ilmenite-type ZnSnO3 (R-3) by DFT-r2SCAN => mean on site force constant (Zn) 125 N/m, mean on site force constant (Sn) 429 N/m, mean on site force constant (O) 208 N/m
quadruple perovskite DyCu3Fe4O12 by r2SCAN+U => mean on site force constant (Dy) 107 N/m, mean on site force constant (Cu) 360 N/m, mean on site force constant (Fe) 245 N/m, mean on site force constant (O) 206 N/m
SrTa2O6 (Pnma) by DFT-r2SCAN => mean on site force constant (Sr) 115 N/m, mean on site force constant (Ta) 506 N/m, mean on site force constant (O) 227 N/m
EuSnTeO6 (P312, no. 149) by DFT-r2SCAN => mean on site force constant (Eu) 101 N/m, mean on site force constant (Sn) 411 N/m, mean on site force constant (Te) 649 N/m, mean on site force constant (O) 190 N/m
MgFeRhO4 (P4_122, no. 91) by r2SCAN+U => mean on site force constant (Mg) 184 N/m, mean on site force constant (Fe) 229 N/m, mean on site force constant (Rh) 504 N/m, mean on site force constant (O) 221 N/m
alpha-ZnC2O4·2H2O by r2SCAN+rVV10 => mean on site force constant (Zn) 157 N/m, mean on site force constant (H) 265 N/m, mean on site force constant (C) 881 N/m, mean on site force constant (O) 482 N/m
ErPt3 (Pm-3m, no. 221) by DFT-r2SCAN => mean on site force constant (Er) 173 N/m, mean on site force constant (Pt) 154 N/m
LiBeBO3 (P-1, no. 2) by DFT-r2SCAN => mean on site force constant (Li) 83 N/m, mean on site force constant (Be) 263 N/m, mean on site force constant (B) 653 N/m, mean on site force constant (O) 378 N/m
BaCaZnSb2 (Cmc2_1, no. 36) by r2SCAN+rVV10 => mean on site force constant (Ba) 55 N/m, mean on site force constant (Ca) 74 N/m, mean on site force constant (Zn) 59 N/m, mean on site force constant (Sb) 90 N/m
Y6ZrO12 (R-3, no. 148) by DFT-r2SCAN => mean on site force constant (Y) 217 N/m, mean on site force constant (Zr) 326 N/m, mean on site force constant (O) 157 N/m
hexagonal perovskite Ba3ZnIr2O9 by DFT-r2SCAN => mean on site force constant (Ba) 86 N/m, mean on site force constant (Zn) 97 N/m, mean on site force constant (Ir) 666 N/m, mean on site force constant (O) 158 N/m
Ag4(SO4)Te (P2_13, no. 198) by DFT-r2SCAN => mean on site force constant (Ag) 63 N/m, mean on site force constant (Te) 105 N/m, mean on site force constant (S) 1113 N/m, mean on site force constant (O) 321 N/m
MnVO(PO4) (P-1, no. 2) by r2SCAN+U => mean on site force constant (Mn) 152 N/m, mean on site force constant (V) 309 N/m, mean on site force constant (P) 976 N/m, mean on site force constant (O) 314 N/m
YCuZnAs2 (P3m1, no. 156) by DFT-r2SCAN => mean on site force constant (Y) 109 N/m, mean on site force constant (Cu) 51 N/m, mean on site force constant (Zn) 79 N/m, mean on site force constant (As) 143 N/m
olivine-type Mn2SiS4 by DFT-r2SCAN => mean on site force constant (Mn) 71 N/m, mean on site force constant (Si) 294 N/m, mean on site force constant (S) 143 N/m
Ba2Zn(BO3)2 (R-3m, no. 166) by DFT-r2SCAN => mean on site force constant (Ba) 122 N/m, mean on site force constant (Zn) 109 N/m, mean on site force constant (B) 582 N/m, mean on site force constant (O) 276 N/m